isolated neutral Ga–Cd diatomic system, lowest potential curve found, separated-atom asymptote set to zero; scalar-relativistic LDA (remark: not checked against measurements); potential energy of interaction with the atoms 0.7 Å apart: 684.8 eV; potential energy of interaction with the atoms 0.8 Å apart: 421.6 eV; potential energy of interaction with the atoms 0.9 Å apart: 266.4 eV; potential energy of interaction with the atoms 1 Å apart: 168.3 eV; potential energy of interaction with the atoms 1.1 Å apart: 105.0 eV; potential energy of interaction with the atoms 1.2 Å apart: 66.14 eV
isolated neutral H–Mo diatomic system, lowest potential curve found, separated-atom asymptote set to zero; scalar-relativistic r2SCAN (remark: not checked against measurements); potential energy of interaction with the atoms 0.05 Å apart: 8004.6 eV; potential energy of interaction with the atoms 0.07 Å apart: 5011.1 eV; potential energy of interaction with the atoms 0.1 Å apart: 2934.3 eV; potential energy of interaction with the atoms 0.125 Å apart: 2036.6 eV; potential energy of interaction with the atoms 0.15 Å apart: 1478.3 eV; potential energy of interaction with the atoms 0.2 Å apart: 861.4 eV
isolated neutral Lu–Tl diatomic system, lowest potential curve found, separated-atom asymptote set to zero; scalar-relativistic LDA (remark: not checked against measurements; lacks spin-orbit coupling, which matters here); potential energy of interaction with the atoms 2 Å apart: 3.750 eV; potential energy of interaction with the atoms 2.2 Å apart: 0.432 eV; potential energy of interaction with the atoms 2.4 Å apart: -1.146 eV; potential energy of interaction with the atoms 2.6 Å apart: -1.819 eV
isolated neutral Li–Co diatomic system, lowest potential curve found, separated-atom asymptote set to zero; scalar-relativistic ωB97M-V (remark: not checked against measurements); potential energy of interaction with the atoms 1.3 Å apart: 3.466 eV; potential energy of interaction with the atoms 1.4 Å apart: 2.206 eV; potential energy of interaction with the atoms 1.5 Å apart: 1.260 eV; potential energy of interaction with the atoms 1.6 Å apart: 0.531 eV; potential energy of interaction with the atoms 1.8 Å apart: -0.446 eV; potential energy of interaction with the atoms 2 Å apart: -0.966 eV